Simulation summary

Sc2NbO5 in Pnnm by r²SCAN → ΔEf -3.40 eV/atom
Mn₃NiSi in P2₁3, no. 198 by r²SCAN → modulus of rigidity (G) 78 GPa, Young's modulus 193 GPa
NiTi₂NbN₅ in P-1, no. 2 by r²SCAN → maximum on-site magnetic moment 1.42 μ_B, magnetization 0.00 T, ferromagnetic stabilization energy relative to the lowest competing magnetic order -15 meV per magnetic atom
TcMn4Os3 in P-6m2 by r²SCAN → modulus of rigidity (G) 96 GPa, Young's modulus 250 GPa
AgGaSiO₅ in Pnnm, no. 58 by r²SCAN → calculated density 4.59 g/cc, energy above the convex hull of competing phases 145 meV per atom, cohesive energy (E_coh) 4.78 eV/atom
MgBe(SeO4)2 in P-4 by r²SCAN → calculated density 2.92 g/cc, energy above the convex hull of competing phases 53 meV per atom, cohesive energy (E_coh) 4.22 eV/atom
CaSiF₆ in Fm-3m, no. 225 by r2SCAN+rVV10 → ΔEf -3.79 eV/atom [experiment: CaSiF6 (tetragonal): formation enthalpy -2824 kJ/mol (298.15 K)]
GaTiSbO₆ in P4₂nm, no. 102, (110) surface plane by r²SCAN → surface energy per unit area 1.02 J m⁻²
Mg₃BiAs₂P in P6₃mc, no. 186 by r2SCAN+rVV10 → V/N 23.9 Å^3/atom
MnCoB₂ in Pmma, no. 51 by r²SCAN → bulk elastic modulus 262 GPa
CrCoAl₂ in P4/mmm, no. 123 by r²SCAN → magnetic moment per atom 0.15 Bohr magnetons per atom
CaMnNbN₃ in Cc, no. 9 by HSE → calculated smallest valence-to-conduction band separation at the same k-point 2.98 eV